According to r²SCAN, an O atom (bonded to 3 In; 3.27 Å from the defect) at interstitial H (charge -1; as a hydroxyl; nearest metals Zn at 2.4 Å, In at 2.5 Å, Zn at 2.6 Å, In at 2.8 Å and In at 3.1 Å) in non-crystalline In-Zn oxide of metal composition In:Zn = 2:1 (remark: not checked against measurements; a learned potential made the glass; metals trap two of the electrons, and in HSE06 such forms are almost never as stable as charge +1; includes a lasting rearrangement of the glass; without the cell's charged background, about 0.2 eV higher per unit of positive charge; with the core hole its sign may differ) has an O 1s BE shift (initial state only) vs. mean O BE of the defect-free film of 0.12 eV and a ΔE_B(O 1s, initial state) with respect to the same site in the defect-free cell of -0.31 eV.